First-principles data

crystal, symmetry, case, method, remark, ΔE_sub [eV]
NiCuAl3, P3m1, "Fe substituting for Ni (site 3 of 3), 1 in 9", r2SCAN, doubtful, 1.00
In3GaAs3Bi, Amm2, "Si-for-As substitution (next to 2 Ga and 2 In), site fraction 1/12", r2SCAN, -, 1.02
C15 Co2Ta, -, "Fe-for-Co substitution, site fraction 1/16", PBE, -, 0.00
thorium diantimonide (ThSb2), Cmme, "Sn-for-Sb substitution (5-fold site), (110)-oriented, in-plane biaxial strain of +1.5%, 1 of 16 sites doped", PET-MAD-S 1.6 (machine-learned potential), -, 1.46
ZrWN2, P3, "Ti substituting for Zr (3-fold site), 1 in 9", r2SCAN, doubtful: it includes the strain energy of another functional's geometry, 0.05
Hf2Ta3NbC6, P2/m, "Mo substituting for Ta (site 1 of 2), 1 in 6", LDA, doubtful: it includes the strain energy of another functional's geometry, 1.66
cubic SrTiO3, Pm-3m, "Ba substituting for Sr, 1 in 8", MACE-MPA-0 (machine-learned potential), doubtful: the cell's symmetry or starting geometry may have kept it from a lower structure, 0.42
ordered Mg2Ge0.5Sn0.5O4, P3m1, "Ag-for-Mg substitution (site 2 of 2), site fraction 1/8", PBE, -, 5.98
ordered CuGa0.5In0.5O2, P-3m1, "Cd-for-In substitution, site fraction 1/4", AM05, doubtful: it includes the strain energy of another functional's geometry, 1.85
InCuSTe, R3m, "Cd-for-Cu substitution, site fraction 1/7", r2SCAN, -, -0.15
ordered MgSn0.5Si0.5N2, I-4, "S-for-N substitution, site fraction 1/20", PET-OMat-S (machine-learned potential), -, 0.78
BaNaP6, Cm, "Hf substituting for Na, 1 in 4", PET-OMat-S (machine-learned potential), -, -0.32
SnCu2Ag, P-6m2, "Cd-for-Sn substitution, site fraction 1/8", PET-OMat-S (machine-learned potential), -, 0.35
HfZrN2, P-6m2, "V substituting for Zr, 1 in 9", PBEsol, -, 2.18
WNbSe4, P-6m2, "vanadium-for-W substitution, site fraction 1/4", PBEsol, doubtful: it includes the strain energy of another functional's geometry, -0.28
palladium silicide (Pd2Si), P31m, "Zn-for-Si substitution (site 2 of 2), site fraction 1/9", r2SCAN+rVV10, doubtful: it includes the strain energy of another functional's geometry, 1.28
Si5C, I-4m2, "N substituting for C, 1 in 5", BLYP, doubtful: it includes the strain energy of another functional's geometry, -0.11
SnSiGe2, Pm, "Al substituting for Si (site 1 of 3), 1 in 6", r2SCAN+rVV10, doubtful: it includes the strain energy of another functional's geometry, -0.02
rock-salt ScP, Fm-3m, "Y substituting for Sc, 1 in 16", r2SCAN, -, -0.13
AlPtMo6, Pm-3, "Au-for-Pt substitution, site fraction 1/4", PET-OMat-S (machine-learned potential), -, 1.42
β-AuTi3, Pm-3n, "Ag-for-Au substitution, site fraction 1/8", LDA, doubtful: it includes the strain energy of another functional's geometry, 1.48
15R-zinc sulfide, -, "Bi-for-S substitution (site 4 of 5), site fraction 1/20", PBE, -, 3.55
copper niobium selenide (Cu3NbSe4), P-42m, "Ta-for-Nb substitution, at a (001) biaxial strain of -3% (ordered structure's axes), site fraction 1/4", r2SCAN, doubtful: it includes the strain energy of another functional's geometry, 0.10
ordered Ge0.375Si0.625, R3m, "Al-for-Ge substitution (site 2 of 3), site fraction 1/12", WC, doubtful: it includes the strain energy of another functional's geometry, 0.72
ordered AlTe0.25Se0.5S0.25, P3m1, "As-for-Se substitution (site 2 of 2), site fraction 1/8", MACE-MPA-0 (machine-learned potential), doubtful: it includes the strain energy of another functional's geometry, 1.53
Ti2ZrN3, P-3m1, "Hf-for-Zr substitution, site fraction 1/4", MACE-MPA-0 (machine-learned potential), -, -0.30
NbTaHfC3, I4mm, "Mo-for-Nb substitution, site fraction 1/5", r2SCAN, -, 1.55
ordered WS0.5Te1.5, P3m1, "Sb-for-S substitution, site fraction 1/4", LDA, doubtful: it includes the strain energy of another functional's geometry, 2.36
Al2CuO2S2, Imma, "As-for-S substitution, site fraction 1/8", PET-OMat-S (machine-learned potential), -, 1.78
ordered W0.25Mo0.75Se2, P-6m2, "Ta-for-Mo substitution (site 2 of 2), site fraction 1/9", PBE+D3(BJ), -, -0.32
ordered MoSe0.5Te1.5, P3m1, "As-for-Te substitution (site 1 of 3), site fraction 1/12", LDA, doubtful: it includes the strain energy of another functional's geometry, 0.59
AlGaNAs, P3m1, "C-for-N substitution, site fraction 1/9", PBE+D3(BJ), doubtful: it includes the strain energy of another functional's geometry, 1.13